Computed values

compound, space group, system, functional, result
V2Rh9Al, P4/mmm, -, MS0, "near-Fermi-level density of states (DOS, window half-width ≈ 0.4 eV) 0.681 states/eV per atom"
Nb6Mo5Ge (001) surface, "Immm, no. 71", 6.8 Å slab, DFT-r2SCAN, "near-Fermi-level density of states (DOS, window half-width ≈ 0.2 eV) 1.108 states/eV per atom"
CaNi4B, "P6/mmm, no. 191", "carbon atom occupying a boron lattice site, on 1 of 6 sublattice sites", HISS, "near-Fermi-level density of states (DOS, window half-width ≈ 0.4 eV) 0.330 states/eV per atom"
Pd7SnP2, "Fmmm, no. 69", -, DFT-r2SCAN, unit-cell edge length a 5.643 angstrom; lattice parameter b 5.646 angstrom; c 19.50 angstrom; theoretical density 9.897 g/cm3; mean NN distance 2.496 angstrom; minimum distance between any two atoms 2.389 angstrom